Simulation summary

Ti2AgAl3 (space group Cmmm), -0.75% (010) biaxial strain by TPSS -> D(E) averaged from about 0.2 eV below to about 0.2 eV above E_F 0.489 states/eV per atom
Ta4WRu3 (space group P4/mmm) by AM05 -> D(E) averaged from about 0.2 eV below to about 0.2 eV above E_F 0.899 states/eV per atom